Calculated properties

tetragonal MnAlSi in #123 was studied in DD-r²SCANH, where its computed band gap equals 0.57 eV.

Within r²SCAN+rVV10, HgCdTe2 in I-42d is found to have a ρ_calc of 6.81 g cm⁻³, a signed distance to the hull of all other phases (positive above) of 5 meV atom⁻¹ and an E_coh per atom of 2.10 eV atom⁻¹.

Os4GaGe3 in R3 was studied in r²SCAN+rVV10, where its enthalpy of formation equals 0.08 eV atom⁻¹.

Within HSE06, orthorhombic BaY₂S₄ in #62 is found to have a computed E_g^dir of 2.69 eV.

Within r2SCAN, tetragonal LuCuAsO in #129 is found to have a reflectance difference between polarizations at 555 nm of 11 points.

Within r²SCAN+U, orthorhombic HoCuO₃ in #62 (remark: 4f levels left out) is found to have a computed E_g^dir of 0.58 eV.

In the lab, MgGeP2 (sphalerite, F-43m) shows a band gap of 2.0 eV. chalcopyrite MgGeP₂ was studied in r2SCAN, where its computed band gap equals 1.74 eV.

Within PBEsol, rhombohedral HgScO₂ in #166 is found to have a compression modulus of 115 GPa.